Computed values

We ran r2SCAN+rVV10 on BiN₃S₄Cl₄ [P1̄, #2] and found that its K/μ is 2.23, its v_l is 2.80 km s⁻¹, its v_t is 1.48 km s⁻¹, its average sound speed v_avg is 1.66 km s⁻¹, its Debye temperature is 172 K and its glass limit of κ_lat is 0.39 W/(m·K).